Simulation summary

Crystal & Space group & Case & lab value & Method & Remark & Result \\
\hline
ZrO2 & P42/nmc & -1.5% biaxial strain in the (001) plane & - & SevenNet-l3i5 (machine-learned potential) & - & strain energy 8.579 meV atom⁻¹; mean in-plane stress σ$_∥$ (positive = tensile) -7.823 GPa \\
Hf$_3$Ti$_4$N$_7$ (hafnium titanium nitride) & R-3m & under 16 GPa pressure & - & PET-OMAD-S (machine-learned potential) & - & volume per atom 9.6 A^3/atom \\
In4SeS3 & P3m1 & - & - & LDA & - & hole effective mass (harmonic mean over directions) 0.155 m_e \\
Pt-Ag compound Pt$_3$Ag & Pm-3m & - & - & EAM (force field) & - & bulk modulus B$_0$ 258 GPa \\
SnCSi$_2$O$_8$ & C2 & - & - & PBE & doubtful & hole effective mass (harmonic mean over directions) 3.590 m_e \\
1T-NbTe$_2$ & P-3m1 & shear strain of +3.38% between the [1-100] and [0001] directions & - & PBE+D3(BJ) & - & N(E) within ~0.2 eV of E$_F$ 0.650 states/eV per atom; Fermi-surface average of v$_F$ 4.608 10⁵ m/s; strain energy 2.325 meV atom⁻¹; shearing stress 0.863 GPa \\
brookite TiO$_2$ & - & - & band gap = 3.0 eV (brookite) & GFN1-xTB (tight binding) & - & computed E$_{gap}$ 2.06 eV \\
SnGeSe$_2$ & Pmc2$_1$ & - & - & MS2 & - & hole effective mass (harmonic mean over directions) 0.415 m_e \\
Li$_2$NbSe$_2$ (lithium niobium selenide) & P-4m2 & - & - & WC & without LO-TO splitting & ω$_{max}$(Γ) 410 cm^-1 \\
GaAlPSb & P3m1 & - & - & LDA & doubtful: the gap is so narrow that the bands may be inverted & electron effective mass m* 0.19 m_e \\
GeSb2S2Te2 & - & sheet, +1.6% biaxial strain in its plane & - & r2SCAN & - & electron effective mass m* 0.13 m_e \\
4H-SiC & P6$_3$mc & initialized in form 2 of P63mc & - & PBEsol & - & energy difference ΔE with respect to the P3m1 phase -0.63 meV atom⁻¹ \\
Fe3CoPt8 & P2/m & - & - & EAM (force field) & not the ground state & Hill-averaged shear modulus G$_H$ 73.52 GPa; Hill Young's modulus E$_H$ 201.5 GPa \\
IrPtSi2 & P21/m & +1% biaxial strain in the (010) plane & - & PBEsol & - & cell parameter a 5.475 angstrom; cell length b 3.516 angstrom; c lattice constant 6.094 angstrom; density 12.55 g cm⁻³; mean nearest-neighbor separation 2.413 angstrom; smallest first-neighbour distance of platinum 2.449 angstrom \\
K2S2O4ClF & Pm & -3% uniaxial strain along [100] & - & HSE06@PBE & - & computed lowest direct bandgap 2.607 eV \\
V$_4$Cr$_2$Co$_3$O$_{18}$ (vanadium chromium cobalt oxide) & P-1 & - & - & PBE+U & - & cell parameter a 4.810 angstrom; cell length b 7.162 angstrom; c lattice constant 8.993 angstrom \\